Simulation summary

With r2SCAN and r2SCAN+rVV10, we obtain for caesium tetrachlorogallate [#62] an ion-clamped dielectric constant of 2.58, a refractive index of 1.61, a n_max − n_min of 0.008, an optical reflectivity at photon energies below E_g of 0.054, an electronic polarizability of 15.5 Å³ per formula unit and a highest longitudinal-optic (LO) polar mode frequency of 405 cm⁻¹.

With r²SCAN, we obtain for CdAl4As4Se [R3m] a mass-specific isochoric heat capacity at 298 K of 0.373 J g⁻¹ K⁻¹.

Calculations on KCuNpS3 [Cmcm] with r²SCAN yield a nearest-neighbour bond length d(Cu–S) of 2.29 Å, a nearest-neighbour bond length d(Np–S) of 2.71 Å and a nearest-neighbour bond length d(K–S) of 3.22 Å.

Calculations on AgGeInTe4 [#82] with HSE06 yield an ion-clamped dielectric constant of 10.0, a refractive index of 3.16, a n_max − n_min of 0.021, an optical reflectivity at photon energies below E_g of 0.270 and an electronic polarizability of 40.2 Å³ per formula unit.

With r²SCAN, we obtain for disodium phosphonate [#14] (remark: without LO-TO splitting) a highest-frequency Γ mode without LO–TO splitting of 2431 cm⁻¹.

With r2SCAN and r2SCAN+rVV10, we obtain for As2S2Se [#14] an ion-clamped dielectric constant of 8.29, an ε_ion of 3.55, a refractive index of 2.88, a n_max − n_min of 0.600, an optical reflectivity at photon energies below E_g of 0.235 and an electronic polarizability of 20.4 Å³ per formula unit. Experimentally, As2S2Se (amorphous) has a refractive index of 2.55 (at 1550 nm).

With r2SCAN+SOC, we obtain for n-type conduction in CaO4Sn2 [#74] a thermoelectric power at 300 K and a carrier density of 1e+18 cm⁻³ of -441 μV/K, a thermoelectric power at 300 K and a carrier density of 1e+19 cm⁻³ of -251 μV/K, a thermoelectric power at 300 K and a carrier density of 1e+20 cm⁻³ of -126 μV/K and a thermoelectric power at 300 K and a carrier density of 1e+21 cm⁻³ of -49 μV/K.

Calculations on Al3Cs2F12Na [#166] with r²SCAN (remark: without LO-TO splitting) yield a highest-frequency Γ mode without LO–TO splitting of 688 cm⁻¹.